With optB88-vdW//r²SCAN+rVV10, we obtain for the reaction [C4H10N]H* + RuO4 → [C4H10N]ORuO2(OH)* at a full inhibitor layer of butylamine (bound by BuNH2 → C4H11N*; 1.7 per nm²), less one molecule per cell, on NH<sub>2</sub>/NH-terminated amorphous Si<sub>3</sub>N<sub>4</sub> (4.3 NH<sub>2</sub>/nm², 4.3 NH/nm²) (1.16 nm² periodic slab model) (remark: not checked against measurements; its edge-sharing tetrahedra may be unusually reactive; one patch of a glass that a learned potential made; the slab has a lower form) a reaction energy to the adsorbed products, relative to the separated reactants of -1.93 eV. Calculations on Zn on In's site in bixbyite In2O3 (Ia-3) (charge 0, spin 1/2, on the In site with 6 O at a mean 2.19 Å, about C2 symmetry, nucleus: In with 6 O at 2.12 to 2.42 Å, 2.42 Å from the atom with the most spin, mean of 2 alike) with HSE (remark: a lower, rearranged state exists) yield an indium-115 quadrupole coupling constant eQV_zz/h of -109 MHz, a quadrupole asymmetry parameter of 0.59, a Voronoi atomic spin population ρ of -0.003 electrons, an atomic s spin population ρ<sub>s</sub> (PAW sphere) of -0.006 electrons, a local p-channel spin population (PAW-sphere projection) of -0.003 electrons and an atomic d spin population ρ<sub>d</sub> (PAW sphere) of 0.005 electrons.